Calculated properties

[PBEsol] hexagonal iron carbodiimide(11-20) surface (P6_3/mmc, no. 194), 4.6 Å slab (remark: not the ground state): density of states within about 0.2 eV of the Fermi level = 0.449 states/eV per atom, spin polarisation near the Fermi level = -27.11 %, largest spin moment on one atom = 3.018 μB
[HSE06] rhombohedral Hf3N(10-10) surface (R-3c, no. 167), 8.0 Å slab: density of states within about 0.2 eV of the Fermi level = 0.464 states/eV per atom
[LDA] tetragonal InTi3(100) surface (I4/mmm, no. 139), 4.0 Å slab: density of states within about 0.2 eV of the Fermi level = 1.468 states/eV per atom
[PBEsol] tetragonal Nb3Pd2 (I4/mmm, no. 139): density of states within about 0.2 eV of the Fermi level = 0.776 states/eV per atom, elastic constant C11 = 362.6 GPa, elastic constant C12 = 105.5 GPa, elastic constant C13 = 144.8 GPa, elastic constant C33 = 354.4 GPa, elastic constant C44 = 89.86 GPa